[HISS+SOC] Rb2MgHF3 in Immm, (100) surface, 8.1 Å film: electron affinity = 0.55 eV
[LDA] Ti2Ag3 in P4/nmm, (110) surface, 9.4 Å film: work function = 4.70 eV
[r2SCAN] monoclinic Mg2Ta4Se3S5 in Pm, No. 6: theoretical band gap = 0.47 eV
[PBEsol] monoclinic Cs2SrSn2Se4 in C2/m, No. 12, neutral tin antisite on the selenium site (7-fold site), 27-atom supercell: net spin moment of the cell = 2 μB, largest spin moment on one atom = 0.567 μB
[HSE06] monoclinic RbNaZnS2 in C2/c, No. 15: volume = 25.7 Å³/atom
[HSE06] orthorhombic Ba2TaAs3 in Cmcm, No. 63, neutral arsenic antisite on the tantalum site, 24-atom supercell: density of states within about 0.4 eV of the Fermi level = 0.163 states/eV per atom
[PET-OMat-S (machine-learned potential)] Sc2Ni3Si in P63/mmc, (10-10) surface, 4.3 Å film: surface energy = 1.63 J/m2
[HSE06] SiBi4Te7 in P-3m1 (remark: doubtful: it includes the strain energy of another functional's geometry): formation energy = -0.16 eV/atom
[r2SCAN] orthorhombic Sc3SiS2 in Immm, No. 71, neutral hydrogen in an interstitial position, 30-atom supercell: largest shift of a host atom = 0.115 Å
[HSE06] triclinic InGaSe2 in P-1, No. 2 (remark: doubtful: it includes the strain energy of another functional's geometry): formation energy = -0.56 eV/atom
[HSE06] InSbSeTe2, free-standing 2D crystal (remark: doubtful): electron affinity = 4.84 eV
[BEEF-vdW] C54 TiSi2 in Fddd, Mg substituting for Si, 1 in 24: density of states within about 0.4 eV of the Fermi level = 0.427 states/eV per atom